Simulation summary

We ran r2SCAN on the Ag3CuAl2 (110) surface (#99) (10.7 Å film) and found that its mean density of states in a window of roughly ±0.2 eV centred on EF is 0.304 states/eV per atom. When the CaZn2Si2 (100) surface (#139) (8.3 Å film) is calculated with r2SCAN+D3(BJ)-ATM, the surface energy γ is 1.10 J/m^2. When the Y2HfGa2 (100) surface (#127) (7.3 Å film) is calculated with HSE06, the work function Φ is 2.93 eV. When the Mn3Fe4Co2Ni (110) surface (#47) (8.0 Å film) is calculated with HSE06, the mean density of states in a window of roughly ±0.2 eV centred on EF is 0.307 states/eV per atom, the spin polarization P close to the Fermi level is -28.53 % and the maximum spin magnetic moment on a single atom is 3.916 Bohr magnetons. We ran PBEsol+SOC on the (10-10) surface of MgNi3 (P63/mmc) (8.9 Å film) (remark: doubtful: it includes the strain energy of another functional's geometry) and found that its surface energy γ is 1.60 J/m^2. We ran HSEsol on the Rh4Ni (100) surface (#87) (8.8 Å film) and found that its work function Φ is 4.83 eV. When a neutral Nb-on-Mo antisite in TiMo2NbC4 (P-1) (32-atom cell, from the pure elements) is calculated with PET-OMat-S (machine-learned potential), the formation energy E_f is -0.99 eV. When the WPd4 (10-11) surface (#166) (9.5 Å film) is calculated with PBEsol, the work function Φ is 4.84 eV. When the BaSr2Cu (11-20) surface (#166) (4.3 Å film) is calculated with HSE06 (remark: doubtful: it includes the strain energy of another functional's geometry), the surface energy γ is 0.43 J/m^2. We ran SG4 on a (001)-oriented film of Au6Ag5In (about 12 Å thick ({110} on the underlying tetragonal axes), with Hg for the outermost Au) (remark: doubtful) and found that its work function Φ is 4.20 eV. We ran AM05+U on Mg2FeO4 (Fddd) and found that its mean density of states in a window of roughly ±0.4 eV centred on EF is 0.449 states/eV per atom, its spin polarization P close to the Fermi level is 97.12 % and its maximum spin magnetic moment on a single atom is 3.900 Bohr magnetons. When Cs5KH4F2 (#12) is calculated with PET-MAD-S 1.6 (machine-learned potential), the S-wave velocity of the polycrystalline material is 1.531 km s⁻¹ and the elastic Debye temperature θD is 165.2 K. When a substitutional Sb impurity at the Pb site (site 2 of 2) in lead zirconate titanate 50/50 (Pb2ZrTiO6) (#160) (1 in 8) is calculated with PBEsol, the calculated largest Eg near the Fermi energy is 2.655 eV and the calculated energy gap between occupied and unoccupied states is 0.000 eV. When the NbRuCu (110) surface (#107) (11.4 Å film) is calculated with PBEsol, the work function Φ is 4.70 eV. When Mg3La2Pd2 (C2/m) is calculated with HSE06 (remark: doubtful: it includes the strain energy of another functional's geometry), the E_form is -0.66 eV per atom. We ran r2SCAN on a substitutional Ta impurity at the Nb site in TiNb2Mo3 (#123) (1 in 8) and found that its ΔE_sub is -0.10 eV.